Computed values

PET-OMAD-S (machine-learned potential) run on Mo3WN4 [P-3m1, no. 164], -1% (0001) biaxial strain finished: energy relative to the unstrained cell = 3.733 meV/atom, mean in-plane stress, positive in tension = -6.165 GPa